First-principles data

According to DFT (r2SCAN), the Σ3 asymmetric tilt grain boundary in face-centred cubic copper that joins an (445̄) plane to an (2̄2̄7) plane about the [11̄0] tilt axis has a nearest-neighbour Cu–Cu spacing (minimum) of 2.38 angstrom.